DFT results

With DFT (PBE), we obtain for HgMnRbCsF6 [F-43m, no. 216] (remark: doubtful: the cell and its end members may not have kept one structure) a Rb2MnHgF6–Cs2MnHgF6 mixing energy (Fm-3m endmembers as reference) of 1.170 meV atom⁻¹.